Calculated properties

| Crystal | Symmetry | Theory | Mixing enthalpy with respect to Cmmm Ba<sub>2</sub>PdO<sub>4</sub> and Cmmm Ca<sub>2</sub>PdO<sub>4</sub> [meV/atom] |
|---|---|---|---|
| BaCaPdO<sub>4</sub> | P2/m | B3LYP+SOC | -3.811 |